Simulation summary

[optB88-vdW] zincblende Si0.5Sn0.5: isotropic shear modulus μ (Hill approximation) = 37.44 GPa, isotropic Young's modulus in the Voigt–Reuss–Hill (VRH) scheme = 90.49 GPa, energy difference ΔE with respect to the R-3m phase = -90.08 meV/atom, Poisson's ratio ν_H in the Hill approximation = 0.208, empirically predicted hardness H_V = 5.654 GPa